First-principles data

According to SevenNet-0 (machine-learned potential), a neutral oxygen monovacancy (V_O) (4-fold site) in monoclinic zirconium(IV) oxide (24-atom cell, O-rich growth conditions) has an E_f of 6.28 eV.
At the HSE level, rutile titanium(IV) oxide (P4_2/mnm) shows a computed bandgap of 3.26 eV. When it is measured, the band gap is 3.0 eV (rutile, bulk).
At the GGA-PBEsol level, BiNi2SbY2 (R3m) shows an a-axis length of 4.475 Å, a cell parameter along the c axis of 21.94 Å, a calculated density of 8.196 g/cm³, an average distance from each atom to its closest neighbor of 2.705 Å and a minimum distance between any two atoms of 2.676 Å.
At the CHGNet 0.3.0 (machine-learned potential) level, the (100) face of sodium metatantalate (Cmcm) (7.2 Å thin film) shows a surface energy of 0.26 J m-2.
At the GGA-PBEsol level, the (11-20) face of AsIn2Sb (P3m1) (4.4 Å thin film) shows an E_vac − E_VBM of 5.15 eV.
At the GGA-PBE level, GaO3Sc (C2/m) shows a formation energy of -2.70 eV/atom.
At the PBE+D3(BJ) level, the (11-20) face of AlGaO3 (R3c) (4.9 Å thin film) shows an E_vac − E_VBM of 6.82 eV.
According to PBE+D3(BJ), the (010) face of Ag2Al5Cu3 (C2/m) (4.1 Å thin film) (remark: doubtful: it includes the strain energy of another functional's geometry) has a surface energy of 1.50 J m-2.
At the GGA-PBE level, the (100) surface of epsilon-Ag3Sn (Pmmn) (11.9 Å film) shows a D(E) averaged from about 0.2 eV below to about 0.2 eV above EF of 0.285 states/eV per atom.
According to AM05, a (111) film of Ni3Fe (about 8 Å thick, with Co for the outermost Ni) has an electron work function of 4.81 eV.
At the MACE-MPA-0 (machine-learned potential) level, SiGe7 (P-43m) shows a highest phonon frequency at q = 0 for the cell used in the calculation of 340.5 cm-1 and a mixing energy relative to Ge and Si in the Fd-3m structure of 3.935 meV atom⁻¹.
At the PET-MAD-S 1.6 (machine-learned potential) level, Nb4TaC2N3 (Pm) shows a formation energy of -1.03 eV/atom.